First-principles data

When LaAlWO6 (P312) is calculated with HSE06, the computed band gap is 4.60 eV.